Simulation summary

W (space group Pm-3n), under uniaxial strain of -1.5% in the [110] direction, other dimensions fixed by MS1 → computed energy band gap 0.00 eV; vs observed: unstrained W (β, Pm-3n): band gap 0 eV (a metal, no gap)
ZrPd2In (space group P4/mmm) by vdW-DF-cx → computed energy band gap 0.00 eV; vs observed: ZrPd2In (Heusler, Fm-3m): band gap 0 eV (a metal, no gap)
MgTaCo$_2$ (space group Fm-3m) by HSE06 hybrid DFT → computed energy band gap 0.00 eV
UPt$_2$In (space group I4/mmm) by LDA (VWN) → computed energy band gap 0.00 eV
Ba$_6$Au$_3$Sb$_2$As (space group C2/c) by HSE06 hybrid DFT → computed energy band gap 0.96 eV
InSbF$_6$ (space group C2/m), [100] axis strained uniaxially by -3% by B3LYP → computed energy band gap 4.57 eV
Ge$_2$S$_3$ (space group R-3) by HSE06 hybrid DFT → computed energy band gap 0.68 eV
Cd3Mg3S2Te4 (space group P3m1) by r²SCANh → computed energy band gap 1.41 eV
Ga$_4$BN$_4$As (space group R3m), at 2 GPa by DFT-LDA → computed energy band gap 0.00 eV
ordered Hg$_{0.375}$Mg$_{0.625}$S$_{0.875}$Se$_{0.125}$ (space group P3m1) by DFT (PBEsol) → computed energy band gap 0.61 eV
Pb$_4$H$_8$N$_2$S$_2$ (space group C2/c), using the Sn$_4$H$_8$N$_2$S$_2$ cell parameters by HSE06 hybrid DFT → computed energy band gap 2.32 eV
C$_5$H$_5$FIN (space group P2$_1$/m), at 4.5 GPa by DD-RSH-CAM → computed energy band gap 3.82 eV